Simulation summary

According to DFT (r2SCAN), triclinic Ag2AsBi5Si4 [P1, No. 1] has a ΔH_mix relative to AgSi2As3 (Cc) and AgSi2Bi3 (Cc) of 15.07 meV per atom.
According to DFT (PBEsol), triclinic Ag2As5BiSi4 [P1, No. 1] has a ΔH_mix relative to AgSi2As3 (Cc) and AgSi2Bi3 (Cc) of 16.58 meV per atom.